{"compound": "hydroxylated HfO₂ (monoclinic) (-111), 2.3 terminal + 2.3 bridging OH/nm^2", "system": "reaction O-SiMe2(NMe2)* + H2O → O-SiMe2(OH)* + HNMe2 (co-reactant's ligand exchange; following O-H* + SiMe2(NMe2)2 → O-SiMe2(NMe2)* + HNMe2; the grafted Si is bonded to one O of the surface), cell cross-section 1.31 nm² parallel to the surface", "method": "transition-state theory on rev-vdW-DF2//r2SCAN+rVV10", "remark": "r2SCAN+rVV10 missed its lab check on barriers; a higher saddle may lie on the way; the barrier may be largely the molecule's release from another site", "log10[k(400 °C)/s⁻¹], starting from the adsorbed state": -3.0}
{"compound": "Mo(110) with 3.6 F per nm² on its terrace", "system": "etch step *MoO2 + *F → MoO2F(g) (the Mo is an adatom, and takes F from the terrace), 1.12 nm² cell", "method": "transition-state theory on RPBE//r2SCAN+rVV10", "remark": "not checked against measurements; a higher saddle may lie on the way; the products lie above the transition state", "lg(k/s⁻¹) for passage over the barrier at 25 °C": -3.6, "lg(k/s⁻¹) for passage over the barrier at 250 °C": 3.4, "lg(k/s⁻¹) for passage over the barrier at 600 °C": 7.2}
{"compound": "hydrogen-passivated silicon (110) surface outside the reaction site", "system": "reaction Si3H8(g) → SiH(SiH3)2* + H* (dissociative adsorption) at two bonded surface atoms (bare Si and bare Si), cell cross-section 1.25 nm² parallel to the surface", "method": "transition-state theory on rev-vdW-DF2//r2SCAN+rVV10", "remark": "r2SCAN+rVV10 missed its lab check on barriers", "log10[k(800 °C)/s⁻¹], starting from the adsorbed state": 10.8, "log10[k(1000 °C)/s⁻¹], starting from the adsorbed state": 11.1}
{"compound": "mixed OH- and H-terminated Ge(100)-(2×1), one of each on every dimer, OH all on one side of the dimer row", "system": "reaction O-H* + MoO2Cl2 → O-MoO2Cl* + HCl (first ligand exchange), cell cross-section 1.28 nm² parallel to the surface", "method": "transition-state theory on HSE06-D3(BJ)//r2SCAN+rVV10 with a ωB97M-V cluster correction", "remark": "r2SCAN+rVV10 missed its lab check on barriers", "log10[k(100 °C)/s⁻¹], starting from the adsorbed state": 4.7, "log10[k(200 °C)/s⁻¹], starting from the adsorbed state": 6.4, "log10[k(300 °C)/s⁻¹], starting from the adsorbed state": 7.5, "log10[k(400 °C)/s⁻¹], starting from the adsorbed state": 8.3}
{"compound": "bare AlN(10-10) surface", "system": "reaction Al(CH3)3(g) → Al(CH3)2* + CH3* (dissociative adsorption; Al(CH3)2 goes to the N atom and CH3 to the Al atom) at two bonded surface atoms (bare Al and bare N), cell cross-section 1.23 nm² parallel to the surface", "method": "transition-state theory on RPBE//r2SCAN+rVV10", "remark": "r2SCAN+rVV10 missed its lab check on barriers", "log10[k(1100 °C)/s⁻¹], starting from the adsorbed state": 12.0, "log10[k(1350 °C)/s⁻¹], starting from the adsorbed state": 12.0, "log10[k(1600 °C)/s⁻¹], starting from the adsorbed state": 12.1}
{"compound": "clean ruthenium (0001) surface", "system": "reaction Ru(dmbd)(CO)3 → Ru(dmbd)(CO)2* + CO* (dissociative adsorption; dmbd = 2,3-dimethylbutadiene), cell cross-section 1.01 nm² parallel to the surface", "method": "transition-state theory on rev-vdW-DF2//r2SCAN+rVV10", "remark": "r2SCAN+rVV10 missed its lab check on barriers; a lower path may exist", "log10[k(100 °C)/s⁻¹], starting from the adsorbed state": 11.2, "log10[k(200 °C)/s⁻¹], starting from the adsorbed state": 11.6, "log10[k(300 °C)/s⁻¹], starting from the adsorbed state": 11.9, "log10[k(400 °C)/s⁻¹], starting from the adsorbed state": 12.0}
{"compound": "hydroxylated (101) surface of α-cristobalite SiO₂ with 4.9 single silanol groups nm⁻²", "system": "etch step (*O)3Si(OH) + HF(g) + MeOH(g) → (*O)3SiF + CH3OH(g) + H2O(g) (HF replacing OH, with MeOH as the proton's relay), simulation cell with a 1.63 nm² cross-section parallel to the surface", "method": "transition-state theory on rev-vdW-DF2//r2SCAN+rVV10", "remark": "r2SCAN+rVV10 missed its lab check on barriers; the products lie above the transition state", "log10 of the kinetic constant in s⁻¹ for the adsorbed molecule passing over the barrier at 25 °C": -2.9, "log10 of the kinetic constant in s⁻¹ for the adsorbed molecule passing over the barrier at 250 °C": 3.3, "log10 of the kinetic constant in s⁻¹ for the adsorbed molecule passing over the barrier at 600 °C": 6.6}
{"compound": "2×1-reconstructed Si₀.₅Ge₀.₅(100) surface, one H per dimer atom", "system": "etch step (*Ge)2GeF2 + HF(g) + H2O(g) → (*Ge)GeF3 + *GeH + H2O(g) (HF breaking the Ge-Ge back bond, with H2O as the proton's relay; once the site has reacted with 1 HF), simulation cell with a 1.22 nm² cross-section parallel to the surface", "method": "transition-state theory on rev-vdW-DF2//r2SCAN+rVV10", "remark": "r2SCAN+rVV10 missed its lab check on barriers; one random arrangement of the alloy", "log10 of the kinetic constant in s⁻¹ for the adsorbed molecule passing over the barrier at 25 °C": -14.0, "log10 of the kinetic constant in s⁻¹ for the adsorbed molecule passing over the barrier at 250 °C": -2.8, "log10 of the kinetic constant in s⁻¹ for the adsorbed molecule passing over the barrier at 600 °C": 3.1}